formula & system & theory & remark & segregation energy from an interstitial site in bulk NiAl (negative if bound) (most stable site) [eV] \\
\hline
F interstitial at the Σ3 (111)[1$\bar{1}$0] symmetric tilt grain boundary in CsCl-type NiAl & 1 solute atom per 0.57 nm² & RPBE & not checked against measurements & -1.50 \\